Computed values

a-InGaZnO4 at a low density of 4.75 g/cm³, O atom (bonded to 2 In and 1 Ga; 2.86 Å from the defect) at an O vacancy holding one H (charge -1; as H on metal; the missing O was bonded to 2 In and 1 Ga; nearest metals Ga at 1.9 Å, In at 2.0 Å, In at 3.1 Å, Zn at 3.1 Å and In at 3.8 Å) by LAK on r2SCAN geometries (remark: such values missed their lab check; a learned potential made the glass; it may ionize in a larger cell; metals trap two of the electrons, and in HSE06 such forms are almost never as stable as charge +1) → ¹⁷O quadrupolar coupling constant C_Q 4.82 MHz